According to HSE06, CaPb2WO6 (C2/m) (remark: without LO-TO splitting) has a highest phonon wavenumber at q = 0 (without LO–TO splitting) of 823 cm^-1.